Rb$_{5}$Pu$_{2}$F$_{12}$ [C2/m] by r²SCAN -> J$_{s}$ 0.28 T, spin polarisation P(E$_{F}$) 100 %
Ag2ZnFeO4 [P2/m] by r2SCAN+U -> J$_{s}$ 0.49 T, spin polarisation P(E$_{F}$) 56 %
La$_{13}$Gd$_{3}$O$_{24}$ [C2] by r²SCAN -> J$_{s}$ 0.11 T
EuAl$_{2}$Si$_{2}$O$_{8}$ [P$\bar{3}$] by r²SCAN -> J$_{s}$ 0.46 T